First-principles data

Calculations on AuSnSb2 [Cmmm] with rev-vdW-DF2 yield a volume of 27.3 Å^3/atom.